DFT results

Au2Ba [P6/mmm], -1% biaxial strain in the (10-10) plane by MACE-MPA-0 (machine-learned potential) -> elastic strain energy 0.907 meV atom⁻¹, mean in-plane stress (negative in compression) -0.494 GPa
zinc blende SeZn, -2% biaxial strain in the (001) plane by PBE -> elastic strain energy 4.513 meV atom⁻¹, mean in-plane stress (negative in compression) -1.562 GPa
CNNaO [R3m], +1.2% biaxial strain in the (0001) plane by WC -> elastic strain energy 0.235 meV atom⁻¹, mean in-plane stress (negative in compression) 0.428 GPa
BeSeTeZn [P3m1], +1.5% biaxial strain in the (0001) plane by PET-MAD-S 1.6 (machine-learned potential) -> elastic strain energy 4.141 meV atom⁻¹, mean in-plane stress (negative in compression) 1.885 GPa
GeSi3 [Fmm2], +2% uniaxial strain along [100], other dimensions held by RPBE -> elastic strain energy 4.374 meV atom⁻¹, uniaxial stress (tension positive) 3.035 GPa
AlCTi2 MAX phase, -1.5% biaxial strain in the (0001) plane by CHGNet 0.3.0 (machine-learned potential) -> elastic strain energy 4.570 meV atom⁻¹, mean in-plane stress (negative in compression) -3.455 GPa
zinc blende AlAs [F-43m], -1% biaxial strain in the (111) plane by PET-MAD-S 1.6+D3(BJ) (machine-learned potential) -> elastic strain energy 2.198 meV atom⁻¹, mean in-plane stress (negative in compression) -1.609 GPa
w-BN, -0.8% biaxial strain in the (11-20) plane by PET-OMat-S (machine-learned potential) -> elastic strain energy 2.382 meV atom⁻¹, mean in-plane stress (negative in compression) -8.182 GPa
galena (PbS), +3.6% biaxial strain in the (001) plane, other dimensions held by PBE -> elastic strain energy 26.82 meV atom⁻¹, mean in-plane stress (negative in compression) 4.010 GPa
antifluorite Be2C, -3% biaxial strain in the (001) plane by PET-OMat-S (machine-learned potential) -> elastic strain energy 22.49 meV atom⁻¹, mean in-plane stress (negative in compression) -18.34 GPa
GeSi [Pmma], -1.5% biaxial strain in the (001) plane, other dimensions held by LAK -> elastic strain energy 6.357 meV atom⁻¹, mean in-plane stress (negative in compression) -3.155 GPa
alpha-alane (AlH3), -1% biaxial strain in the (10-10) plane by PBE -> elastic strain energy 0.505 meV atom⁻¹, mean in-plane stress (negative in compression) -0.935 GPa